Simulation summary

Q: What does r2SCAN give for Cu2MgSnTe4 (I-42m, no. 121) (temperature: 600, carriers: holes, doping: 19)?
A: The mobility of holes at 600 K by AMSET along the second-best axis is 82 cm²/(V s), the share of polar phonons in the pure crystal's scattering of holes at 600 K is 87 %, the rate at which polar phonons scatter holes in the pure crystal at 600 K is 32.7 per ps, the mobility with 10¹⁹ holes per cm³ at 600 K by AMSET is 62 cm²/(V s), the conductivity with 10¹⁹ holes per cm³ at 600 K by AMSET is 112 S/cm and the peak power factor with holes at 600 K by AMSET along the best axis is 27.3 μW/(cm K²).